1. SiO2(101) (α-cristobalite, single SiOH: 4.9 nm⁻²), N atom (in C3H10HfNO2; bonded to 2 C and Hf) of the adsorbed product of the step O-Hf(NEtMe)2(OH)* + H2O → O-Hf(NEtMe)(OH)2* + HNEtMe (earlier: Hf(NEtMe)4 binds at O-H and loses NEtMe as HNEtMe, then H2O replaces the grafted group's NEtMe with OH, releasing HNEtMe), coverage 0.61 per nm²: r2SCAN ΔSCF on r2SCAN+rVV10 geometries (remark: its lab check passed, but had no case like this; the product may have lower forms) N 1s XPS binding energy referred to the vacuum level of the surface before adsorption and calibrated to a single measured peak 403.42 eV
2. β-Si3N4(0001) surface with 6.0 NH2 and 6.0 NH groups per nm², surface N atom (bonded to H and Si, and to Hf of the adsorbate; accepting an H bond from N; 0.1 Å above the adsorbate-free surface's top heavy atom) beside the adsorbed product of the step N-H* + Hf(NEt2)4 → N-Hf(NEt2)3* + HNEt2, coverage 0.67 per nm²: r2SCAN ΔSCF on r2SCAN+rVV10 geometries (remark: its lab check passed, but had no case like this; the product may have lower forms) N 1s XPS binding energy referred to the vacuum level of the surface before adsorption and calibrated to a single measured peak 400.37 eV, ΔBE(N 1s) vs. the substrate peak -0.05 eV, initial-state component of the N 1s binding energy shift with respect to the substrate line -0.05 eV, screening component of the substrate-referenced nitrogen 1s binding-energy shift 0.00 eV